Simulation summary

| formula | space group | system | functional | interatomic separation r(Zn-N) for the 3 N atoms closest to Zn [Å] | interatomic separation r(Zn-Si) for the 3 Si atoms closest to Zn [Å] |
|---|---|---|---|---|---|
| β-Si3N4 | P63/m | interstitial Zn, neutral | hybrid DFT (HSE06) | 2.56 | 2.71 |